Calculated properties

When an In₂Ga₂AlP₅(11-20) slab (#160) (7.9 Å thick layer) is calculated with DFT-PBEsol, the ionization potential is 5.40 eV.
We ran HSE06@PBE on a SnSi₃(010) slab (#42) (19.3 Å film with H-terminated surfaces) and found that its ionization potential is 4.59 eV.
We ran DFT-HSE06 on a PbS(10-10) slab (#186) (10.7 Å thick layer) and found that its ionization potential is 5.30 eV. As measured, PbS (Fm-3m) has an ionisation energy of 5 eV (photoemission threshold).
We ran DFT-PBEsol on the (010) surface of Mg2SnO4 (Pbam) (14.7 Å film) and found that its ionization potential is 6.73 eV.
When a (001) film of SiO₂ (≈9 Å thick, O → Se substitution at the outermost O sites) is calculated with SCAN, the ionization potential is 6.76 eV.
We ran DFT-PBEsol on a sheet of PtSSe (remark: doubtful) and found that its ionization potential is 6.31 eV.
We ran HSE06@PBE on a layered alpha-LiAlO₂(11-20) slab (14.0 Å thick layer) and found that its ionization potential is 7.14 eV.
When a Cs₂GeF₆(110) slab (#225) (6.5 Å thick layer) is calculated with MS2, the ionization potential is 8.16 eV.
We ran DFT-PBEsol on a (0001) film of Si₃N₄ (≈7 Å thick, N → Sb substitution at the outermost N sites) and found that its ionization potential is 5.25 eV.
We ran DFT-HSE06 on a neutral Se-on-Sn antisite in a sheet of SnSe2 (36-atom cell) and found that its ionization potential is 6.59 eV.
We ran DFT-HSE06 on a sheet of SnGe₃Se₄ (#11) (2-layer slab) and found that its ionization potential is 4.89 eV.
We ran WC on a sheet of HgZnCl₄ and found that its ionization potential is 7.47 eV.
We ran HSE06@PBE on a sheet of Hf₂ZrSe₆ (#148) (2-layer slab) and found that its ionization potential is 5.89 eV.
When a fcc LaH₃(110) slab (5.8 Å thick layer) is calculated with DFT-PBEsol, the ionization potential is 2.54 eV.
When an In₃NPAs(11-20) slab (#156) (6.1 Å thick layer) is calculated with DFT-PBE, the ionization potential is 4.89 eV.
When the (010) surface of monoclinic NaOH (P21/m) (10.1 Å film) is calculated with DFT (LDA), the ionization potential is 4.31 eV.